DFT results

compound; symmetry; system; functional; strain perpendicular to the (0001) plane [%]
rhombohedral Sb3AsS3; R-3m, rhombohedral; biaxially strained by +0.75% in the (0001) plane; r2SCAN+D3(BJ); -1.090
rhombohedral MgHg3S2Se2; R3m, rhombohedral; biaxially strained by -1% in the (0001) plane; DFT-r2SCAN; 0.930